With r2SCAN-D4//ωB97X-D3(BJ), we obtain for H atom elimination from Si2H5Cl upon gas-phase electron capture to leave the SiH3SiHCl⁻ anion (parent molecule: chlorodisilane) (remark: not checked against measurements) a 0 K thermochemical limit for the reaction of 1.57 eV.
Calculations on the V_P defect in zinc-blende indium phosphide in F-43m, #216 (charge +2, spin 1/2, about C3v symmetry, nucleus: P with 4 In at 2.55 to 2.56 Å, 6.27 Å from the atom with the most spin, mean of 6 alike) with hybrid DFT (HSE06) (remark: this charge is never the stable one; the isotropic part lacks core polarization) yield a smallest-magnitude principal value of the ³¹P hyperfine tensor of 10.5 MHz, a ³¹P A-tensor principal component of second-largest magnitude of 10.8 MHz and a strongest principal phosphorus-31 hyperfine coupling of 13.7 MHz.
Calculations on a surface C atom (bonded to 4 Si, and to Ru of the adsorbate; 0.6 Å below the adsorbate-free surface's top heavy atom) beside reacted RuO4 (split into ORu (on C and Si) and 3 × OH (with H from the slab, on Si)) on 4H-SiC(0001), with one H on each top Si atom (coverage 1.02 per nm²) with HSE06 ΔSCF on r2SCAN+rVV10 geometries (remark: its lab check passed, but had no case like this; other products may be lower) yield a C 1s binding energy (referenced to the vacuum level of the adsorbate-free surface, calibrated to one measured line) of 288.32 eV and a binding energy offset of the carbon 1s photoemission peak from the substrate's own peak of 0.29 eV.
Calculations on a Ti atom (bonded to 4 O, and to O of the surface) of intact adsorbed Ti(OMe)4 on a-SiO2 (4.1 OH/nm²) (coverage = 0.69/nm2) with r2SCAN on r2SCAN+rVV10 geometries (remark: one small patch, and a learned potential made the glass; the surface is metastable, as it has a lower form) yield a ground-state Bader charge of Ti of 2.26 e, a Bader charge on Ti in the core-hole state, including the charge of the hole of 2.05 e and a Bader electron gain ΔN of the adsorbate in response to core ionization (overestimates the transferred charge) of 0.21.